Calculated properties

At the hybrid DFT (HSE06) level, a neutral Ni-on-Rh antisite (site 2 of 3) in Rh3NiAl6 in P3m1 (30-atom cell) shows a DOS within ~0.4 eV of E_F of 0.367 states/eV per atom.